We ran transition-state theory on optB88-vdW//r2SCAN+rVV10 on the reaction [C2HN3]H* + RuO4 → [C2HN3]ORuO2(OH)* at a full inhibitor layer of 1,2,4-triazole (bound by triazole → C2H2N3* + ½ H2; 5.4 per nm²) on bare Cu(111) (1.48 nm² cell, gas at 10 Pa) (remark: not checked against measurements; from a constrained structure, not a true saddle; with estimated vibrations) and found that its log10 of the site-normalized net reaction rate in s⁻¹ at 150 °C, with competing channels neglected is -9.6, its log10 of the site-normalized net reaction rate in s⁻¹ at 250 °C, with competing channels neglected is -7.6 and its log10 of the site-normalized net reaction rate in s⁻¹ at 350 °C, with competing channels neglected is -6.2.
When the reaction SiMe2(nOct)(NMe2) → SiC11H26N* + CH3* (SiMe2(nOct)(NMe2) = (dimethylamino)dimethyl(octyl)silane) on W (110), bare (1.48 nm² slab cell, gas phase at 10 Pa) is calculated with transition-state theory on rev-vdW-DF2//r2SCAN+rVV10 (remark: this method missed its lab check on sticking probabilities; crowded by its periodic images; with estimated vibrations), the log10 of the site-normalized net reaction rate in s⁻¹ at 150 °C, with competing channels neglected is 4.0, the log10 of the site-normalized net reaction rate in s⁻¹ at 250 °C, with competing channels neglected is 4.2, the log10 of the site-normalized net reaction rate in s⁻¹ at 350 °C, with competing channels neglected is 4.1 and the log10 of the site-normalized net reaction rate in s⁻¹ at 450 °C, with competing channels neglected is 2.6.
When the reaction O-H* + SiMe3(NMe2) → O-SiMe3* + HNMe2 (SiMe3(NMe2) = (dimethylamino)trimethylsilane) on a-Al2O3 slab with 7.2 surface OH per nm² (1.11 nm² slab cell, gas phase at 10 Pa) is calculated with transition-state theory on ωB97M-V//r2SCAN+rVV10 (remark: r2SCAN+rVV10 missed its lab check on sticking probabilities; a higher saddle may lie on the way; one patch of a glass that a learned potential made; the saddle may be that of another motion; the slab has a lower form), the log10 of the site-normalized net reaction rate in s⁻¹ at 150 °C, with competing channels neglected is 0.5, the log10 of the site-normalized net reaction rate in s⁻¹ at 250 °C, with competing channels neglected is -0.1, the log10 of the site-normalized net reaction rate in s⁻¹ at 350 °C, with competing channels neglected is -0.6 and the log10 of the site-normalized net reaction rate in s⁻¹ at 450 °C, with competing channels neglected is -0.9.
When the reaction O-H* + Ru(EtCp)2 → O-Ru(EtCp)* + EtCpH (Ru(EtCp)2 = bis(ethylcyclopentadienyl)ruthenium) at a full inhibitor layer of acetic acid (bound by AcOH + OH* → C2H3O2* + H2O; 3.4 per nm²) on a-SiO2 slab with 4.1 surface OH per nm² (1.45 nm² slab cell, gas phase at 10 Pa) is calculated with transition-state theory on ωB97M-V//r2SCAN+rVV10 (remark: not checked against measurements; one patch of a glass that a learned potential made; the slab has a lower form; with estimated vibrations), the log10 of the site-normalized net reaction rate in s⁻¹ at 150 °C, with competing channels neglected is -33.0, the log10 of the site-normalized net reaction rate in s⁻¹ at 250 °C, with competing channels neglected is -27.4 and the log10 of the site-normalized net reaction rate in s⁻¹ at 350 °C, with competing channels neglected is -23.5.
When the reaction Hf(NMe2)4 → Hf(NMe2)3* + NMe2* (with further changes of bonds; Hf(NMe2)4 = tetrakis(dimethylamido)hafnium) on monoclinic HfO2(-111) hydroxylated to 2.3 OH/nm² at terminal sites and 2.3 OH/nm² at bridging sites (1.31 nm² slab cell, gas phase at 10 Pa) is calculated with transition-state theory on ωB97M-V//r2SCAN+rVV10 (remark: r2SCAN+rVV10 missed its lab check on sticking probabilities; other bonds change too; with estimated vibrations), the log10 of the site-normalized net reaction rate in s⁻¹ at 150 °C, with competing channels neglected is 3.2, the log10 of the site-normalized net reaction rate in s⁻¹ at 250 °C, with competing channels neglected is 4.0, the log10 of the site-normalized net reaction rate in s⁻¹ at 350 °C, with competing channels neglected is 4.0 and the log10 of the site-normalized net reaction rate in s⁻¹ at 450 °C, with competing channels neglected is 4.0.
When the reaction [C4H11O3P]* + Ru(chd)(CO)3 → [C4H11O3P]Ru(chd)(CO)2* + CO (Ru(chd)(CO)3 = tricarbonyl(1,3-cyclohexadiene)ruthenium) at a full inhibitor layer of butylphosphonic acid (bound by BuPO3H2 → PC4H10O3* + ½ H2; 5.7 per nm²) on bare Ru(0001) (1.57 nm² cell, gas at 10 Pa) is calculated with transition-state theory on optB88-vdW//r2SCAN+rVV10 (remark: not checked against measurements; from a constrained structure, not a true saddle; the final products' energy is unknown; the reference layer relaxed to a lower form; with estimated vibrations), the log10 of the site-normalized net reaction rate in s⁻¹ at 150 °C, with competing channels neglected is -88.2, the log10 of the site-normalized net reaction rate in s⁻¹ at 250 °C, with competing channels neglected is -72.1 and the log10 of the site-normalized net reaction rate in s⁻¹ at 350 °C, with competing channels neglected is -61.1.
When the reaction MoOCl4 → MoOCl3* + Cl* at a full inhibitor layer of ethanol (bound by EtOH → C2H5O* + ½ H2; 5.9 per nm²) on Mo (110), bare (1.54 nm² slab cell, gas phase at 10 Pa) is calculated with transition-state theory on r2SCAN+rVV10 (remark: not checked against measurements; a product has no bond to the surface, and might desorb; an upper limit; the adsorbed precursor is ionized, so this holds only at about one per cell; the inhibitors move aside, over an unknown barrier; with estimated vibrations), the log10 of the site-normalized net reaction rate in s⁻¹ at 250 °C, with competing channels neglected is 4.2, the log10 of the site-normalized net reaction rate in s⁻¹ at 400 °C, with competing channels neglected is 4.1 and the log10 of the site-normalized net reaction rate in s⁻¹ at 550 °C, with competing channels neglected is 4.1.
We ran transition-state theory on rev-vdW-DF2//r2SCAN+rVV10 on the reaction N-H* + Ru(chd)(CO)3 → N-Ru(CO)3(chd·H)* (Ru(chd)(CO)3 = tricarbonyl(1,3-cyclohexadiene)ruthenium) on amorphous Si3N4 with surface densities of 4.3 NH2 and 4.3 NH per nm² (1.16 nm² slab cell, gas phase at 10 Pa) (remark: this method missed its lab check on sticking probabilities; a lower path may exist; its edge-sharing tetrahedra may be unusually reactive; one patch of a glass that a learned potential made; the product can fall back, so it assumes a further step that takes 1 s; the slab has a lower form; with estimated vibrations) and found that its log10 of the site-normalized net reaction rate in s⁻¹ at 150 °C, with competing channels neglected is -21.5, its log10 of the site-normalized net reaction rate in s⁻¹ at 250 °C, with competing channels neglected is -20.0, its log10 of the site-normalized net reaction rate in s⁻¹ at 350 °C, with competing channels neglected is -19.0 and its log10 of the site-normalized net reaction rate in s⁻¹ at 450 °C, with competing channels neglected is -18.2.
When the reaction [CH3O]* + Ru(EtCp)2 → EtCp* + [CH3O]Ru(EtCp)* (Ru(EtCp)2 = bis(ethylcyclopentadienyl)ruthenium) at a full inhibitor layer of trimethoxy(phenyl)silane (bound by SiPh(OMe)3 → SiC8H11O2* + CH3O*; 1.1 per nm²), less one molecule per cell, on TiN (100), bare (1.78 nm² slab cell, gas phase at 10 Pa) is calculated with transition-state theory on r2SCAN+rVV10 (remark: not checked against measurements; an unconfirmed saddle; its electronic state is in doubt; the product can fall back, so it assumes a further step that takes 1 s; the separated products may be too high; with estimated vibrations), the log10 of the site-normalized net reaction rate in s⁻¹ at 150 °C, with competing channels neglected is -19.6, the log10 of the site-normalized net reaction rate in s⁻¹ at 250 °C, with competing channels neglected is -18.5 and the log10 of the site-normalized net reaction rate in s⁻¹ at 350 °C, with competing channels neglected is -17.8.
When the reaction OH* + aniline → NHPh* + H2O on wurtzite CoO(0001) with 5.7 bridging OH per nm² (a model of native cobalt oxide) (1.40 nm² slab cell, gas phase at 10 Pa) is calculated with transition-state theory on rev-vdW-DF2//r2SCAN+rVV10 (remark: this method missed its lab check on sticking probabilities; includes a rearrangement of the surface; this method nearly closes the oxide's gap), the log10 of the site-normalized net reaction rate in s⁻¹ at 150 °C, with competing channels neglected is 1.1, the log10 of the site-normalized net reaction rate in s⁻¹ at 250 °C, with competing channels neglected is 3.1, the log10 of the site-normalized net reaction rate in s⁻¹ at 350 °C, with competing channels neglected is 3.1 and the log10 of the site-normalized net reaction rate in s⁻¹ at 450 °C, with competing channels neglected is 3.0.